Simulation summary

Formula  Method  Remark  Result
P-3m1 HfTe2(0001) on R-3m RbLaO2(10-11)  r2SCAN+rVV10 with HSE06 band edges  this method failed a lab check: a barrier's change between two metals on one substrate  Schottky barrier Φn 3.86 eV; Schottky barrier Φp 0.89 eV
R-3m Bi4Se3(0001) on Cmcm BaPdS2(110)  r2SCAN+rVV10 with HSE06 band edges  this method failed a lab check: a barrier's change between two metals on one substrate  Schottky barrier Φn 0.51 eV; Schottky barrier Φp 0.70 eV
PdAs₂(100) (Pa3̄) on a Si₃Ge(210) (P4̄m2) [diamond structure (310)] substrate  r2SCAN+rVV10  -  shortest film–substrate distance 2.34 Å; interfacial dipole shift 0.32 eV
Cd(0001)–single-layer WSe₂ interface  r2SCAN+rVV10 with HSE06 band edges  this method failed a lab check: a barrier's change between two contacts, against spectra  Schottky barrier Φn 0.477 eV; Schottky barrier Φp 1.272 eV
MoGe₂(001) (Pnma) on a Ca₄Sb₂O(001) (I4/mmm) substrate  r2SCAN+rVV10  -  shortest film–substrate distance 2.64 Å; interfacial dipole shift 1.56 eV
Si(100) contacted by ZrSi₂, with O segregation  r²SCAN  -  specific interface energy γi 0.10 J m⁻²
ScB₂(112̄0) (P6/mmm) contact on InGaN₂(110) (Pmc2₁) [wurtzite (10-10)]  r2SCAN+rVV10 with HSE06 band edges  this method failed a lab check: a barrier's change between two metals on one substrate  Schottky barrier Φn -0.67 eV; Schottky barrier Φp 2.26 eV
InGaN₂(110) (Pmc2₁) [wurtzite (10-10)] on a La₂Pd₂O₅(100) (P4₂/m) substrate  r2SCAN+rVV10  -  interfacial work of separation 1.81 J m⁻²; shortest film–substrate distance 1.85 Å; interfacial dipole shift 1.14 eV